First-principles data

compound & space group & method & result \\
\hline
FePS3 & C2/m & r2SCAN+rVV10 & layer thickness d (between outermost atomic centres) 3.18 Å; strain ε of the layer when freed from the bulk 0.0 %; d$_{interlayer}$ (bulk) 6.39 Å; distance of closest approach between atoms of different layers 3.77 Å \\
C$_2$H$_{12}$ClNNa$_2$O$_8$P$_2$ & P2$_1$/m & r2SCAN+rVV10 & layer thickness d (between outermost atomic centres) 11.34 Å; d$_{interlayer}$ (bulk) 9.87 Å; distance of closest approach between atoms of different layers 1.49 Å \\
SrCa3Br8 & R-3m & r2SCAN+rVV10 & layer thickness d (between outermost atomic centres) 3.15 Å; strain ε of the layer when freed from the bulk -0.6 %; d$_{interlayer}$ (bulk) 6.17 Å; distance of closest approach between atoms of different layers 3.90 Å \\
C8H8CuN4NaO2Se4 & P21/c & r2SCAN+rVV10 & layer thickness d (between outermost atomic centres) 10.21 Å; d$_{interlayer}$ (bulk) 7.77 Å; distance of closest approach between atoms of different layers 2.02 Å \\
SrPb$_2$O$_2$Br$_2$ & C2/m & r2SCAN+rVV10 & layer thickness d (between outermost atomic centres) 4.31 Å; d$_{interlayer}$ (bulk) 6.66 Å; distance of closest approach between atoms of different layers 3.71 Å \\
NiGa$_2$Se$_4$ & P$\bar{3}$m1 & r2SCAN+rVV10 & layer thickness d (between outermost atomic centres) 9.40 Å; strain ε of the layer when freed from the bulk 0.0 %; d$_{interlayer}$ (bulk) 12.69 Å; distance of closest approach between atoms of different layers 3.95 Å \\
LiTcO$_2$F$_4$ & P$\bar{4}$2$_1$m & r2SCAN+rVV10 & layer thickness d (between outermost atomic centres) 6.93 Å; strain ε of the layer when freed from the bulk 0.0 %; d$_{interlayer}$ (bulk) 8.70 Å; distance of closest approach between atoms of different layers 2.96 Å \\
Ni$_2$CrTe$_3$ & P2$_1$/m & r2SCAN+rVV10 & layer thickness d (between outermost atomic centres) 3.66 Å; d$_{interlayer}$ (bulk) 6.64 Å; distance of closest approach between atoms of different layers 3.83 Å \\
NiAu$_2$Bi$_4$ & R$\bar{3}$m & r2SCAN+rVV10 & layer thickness d (between outermost atomic centres) 8.44 Å; strain ε of the layer when freed from the bulk 1.0 %; d$_{interlayer}$ (bulk) 11.36 Å; distance of closest approach between atoms of different layers 3.49 Å \\
Ca$_2$N & P$\bar{3}$m1 & r2SCAN+rVV10 & layer thickness d (between outermost atomic centres) 2.50 Å; strain ε of the layer when freed from the bulk 0.4 %; d$_{interlayer}$ (bulk) 6.43 Å; distance of closest approach between atoms of different layers 4.45 Å \\
GaCrSe$_3$ & Cmc2$_1$ & r2SCAN+rVV10 & layer thickness d (between outermost atomic centres) 7.09 Å; d$_{interlayer}$ (bulk) 9.63 Å; distance of closest approach between atoms of different layers 3.84 Å \\
Tl$_6$TeS$_2$ & P31m & r2SCAN+rVV10 & layer thickness d (between outermost atomic centres) 3.42 Å; strain ε of the layer when freed from the bulk -1.4 %; d$_{interlayer}$ (bulk) 6.15 Å; distance of closest approach between atoms of different layers 3.50 Å \\
FePtTe₄ & P2/m & r2SCAN+rVV10 & layer thickness d (between outermost atomic centres) 2.91 Å; d$_{interlayer}$ (bulk) 5.47 Å; distance of closest approach between atoms of different layers 3.55 Å \\
Y$_2$MnCo & R3m & r2SCAN+rVV10 & layer thickness d (between outermost atomic centres) 3.70 Å; strain ε of the layer when freed from the bulk 0.8 %; d$_{interlayer}$ (bulk) 7.08 Å; distance of closest approach between atoms of different layers 3.91 Å \\
As$_2$S$_3$ & R$\bar{3}$m & r2SCAN+rVV10 & layer thickness d (between outermost atomic centres) 6.09 Å; strain ε of the layer when freed from the bulk -0.2 %; d$_{interlayer}$ (bulk) 9.02 Å; distance of closest approach between atoms of different layers 3.61 Å \\
ZrTaTe4 & C2/m & r2SCAN+rVV10 & layer thickness d (between outermost atomic centres) 3.61 Å; strain ε of the layer when freed from the bulk 0.0 %; d$_{interlayer}$ (bulk) 6.81 Å; distance of closest approach between atoms of different layers 3.87 Å \\
GeSiAsP & P3m1 & r2SCAN+rVV10 & layer thickness d (between outermost atomic centres) 4.49 Å; strain ε of the layer when freed from the bulk -0.3 %; d$_{interlayer}$ (bulk) 7.77 Å; distance of closest approach between atoms of different layers 3.90 Å \\
Al2SeS2 & C2/m & r2SCAN+rVV10 & layer thickness d (between outermost atomic centres) 7.31 Å; strain ε of the layer when freed from the bulk 0.0 %; d$_{interlayer}$ (bulk) 9.84 Å; distance of closest approach between atoms of different layers 3.85 Å \\
SiAs2 & Pbam & r2SCAN+rVV10 & layer thickness d (between outermost atomic centres) 5.95 Å; d$_{interlayer}$ (bulk) 7.52 Å; distance of closest approach between atoms of different layers 3.46 Å \\
Ti$_2$NbSe$_6$ & C2/m & r2SCAN+rVV10 & layer thickness d (between outermost atomic centres) 3.19 Å; strain ε of the layer when freed from the bulk 0.0 %; d$_{interlayer}$ (bulk) 6.33 Å; distance of closest approach between atoms of different layers 3.75 Å \\
CoPt$_2$Se$_6$ & C2/m & r2SCAN+rVV10 & layer thickness d (between outermost atomic centres) 2.78 Å; d$_{interlayer}$ (bulk) 5.50 Å; distance of closest approach between atoms of different layers 3.43 Å \\
CeBr4 & C2/m & r2SCAN+rVV10 & layer thickness d (between outermost atomic centres) 5.01 Å; d$_{interlayer}$ (bulk) 6.92 Å; distance of closest approach between atoms of different layers 3.74 Å \\
Cr2VTe6 & C2/m & r2SCAN+rVV10 & layer thickness d (between outermost atomic centres) 3.42 Å; d$_{interlayer}$ (bulk) 6.26 Å; distance of closest approach between atoms of different layers 3.74 Å \\
Sr$_2$Co$_3$ & P$\bar{3}$m1 & r2SCAN+rVV10 & layer thickness d (between outermost atomic centres) 5.01 Å; strain ε of the layer when freed from the bulk 0.4 %; d$_{interlayer}$ (bulk) 8.93 Å; distance of closest approach between atoms of different layers 4.49 Å \\
Re2O5(SO4)2 & Pbcm & r2SCAN+rVV10 & layer thickness d (between outermost atomic centres) 7.08 Å; d$_{interlayer}$ (bulk) 7.06 Å; distance of closest approach between atoms of different layers 2.74 Å \\
ordered MgI$_{0.5}$Br$_{1.5}$ & P$\bar{3}$m1 & r2SCAN+rVV10 & layer thickness d (between outermost atomic centres) 3.60 Å; strain ε of the layer when freed from the bulk 0.0 %; d$_{interlayer}$ (bulk) 6.53 Å; distance of closest approach between atoms of different layers 3.98 Å \\
H5As3O10 & P-1 & r2SCAN+rVV10 & layer thickness d (between outermost atomic centres) 5.83 Å; d$_{interlayer}$ (bulk) 5.42 Å; distance of closest approach between atoms of different layers 1.64 Å \\
C$_6$H$_8$MnO$_4$S$_2$ & P2$_1$2$_1$2 & r2SCAN+rVV10 & layer thickness d (between outermost atomic centres) 8.92 Å; d$_{interlayer}$ (bulk) 8.09 Å; distance of closest approach between atoms of different layers 2.18 Å \\
Hg$_2$BrF & Cm & r2SCAN+rVV10 & layer thickness d (between outermost atomic centres) 2.62 Å; d$_{interlayer}$ (bulk) 4.44 Å; distance of closest approach between atoms of different layers 3.08 Å \\
Ba$_2$RhIrGe$_2$ & P$\bar{4}$m2 & r2SCAN+rVV10 & layer thickness d (between outermost atomic centres) 5.56 Å; strain ε of the layer when freed from the bulk 0.0 %; d$_{interlayer}$ (bulk) 9.65 Å; distance of closest approach between atoms of different layers 4.97 Å \\
AgSbS$_3$ & R$\bar{3}$ & r2SCAN+rVV10 & layer thickness d (between outermost atomic centres) 3.03 Å; strain ε of the layer when freed from the bulk -0.2 %; d$_{interlayer}$ (bulk) 6.02 Å; distance of closest approach between atoms of different layers 3.60 Å \\
LaHBrF & R-3m & r2SCAN+rVV10 & layer thickness d (between outermost atomic centres) 7.64 Å; strain ε of the layer when freed from the bulk 0.0 %; d$_{interlayer}$ (bulk) 10.74 Å; distance of closest approach between atoms of different layers 3.89 Å \\